[DFT (LDA)] (010)-oriented orthorhombic ordered Mg₀.₂₅Zn₀.₇₅O surface in No. 38, t_film = 11.5 Å (remark: doubtful: the cell's symmetry or starting geometry may have kept it from a lower structure): electron affinity = 6.2 eV
[DFT (PBE)] (11-20)-oriented trigonal CaMgTe₂ surface in No. 156, t_film = 4.7 Å: electron affinity = 2.7 eV
[PBE+D3(BJ)] BiSbTe3 in R3m, sheet, 3 layers (remark: doubtful): electron affinity = 4.3 eV
[rev-vdW-DF2] H2CdO2 in P-3m1, sheet, 2 layers: electron affinity = 2.6 eV
[DFT (PBEsol)] (010)-oriented orthorhombic hafnium silicate surface in No. 65, t_film = 13.1 Å: electron affinity = 5.7 eV
[PBE+D3(BJ)] (11-20)-oriented rhombohedral Li₄CdP₂ surface in No. 166, t_film = 6.6 Å: electron affinity = 3.3 eV
[DFT (PBEsol)] BiInS3 in P21/m, (010) surface, 5.8 Å film: electron affinity = 4.3 eV
[PBE+D3(BJ)] monoclinic Hf₂TiS₆ in No. 12, 2D sheet, layer count 2: electron affinity = 5.6 eV